Calculated properties

Formula	Space group	System	Theory	Remark	Initial-state Y 3d core-level binding-energy shift relative to the perfect crystal (single atom 3.2 Å from the defect center, lower value of the 2 inequivalent sites at that distance) [eV]	Y 3d BE shift vs. defect-free bulk in the initial-state approximation (single atom 3.2 Å from the defect centre, higher-valued of 2 environments at this distance) [eV]	Y 3d XPS binding energy shift from the pristine host (initial-state approximation, one atom 4.7 Å away from the defect center) [eV]	Y 3d XPS binding energy shift from the pristine host (initial-state approximation, one atom 5.1 Å away from the defect center) [eV]
cubic Y2O3	Ia-3	Ge on Y's site next to Si on Y's site, charge -2, on the Y site with 6 O at 2.25 to 2.33 Å	r²SCAN	such values missed their lab check, which had only other elements	-0.31	-0.06	-0.87	-0.77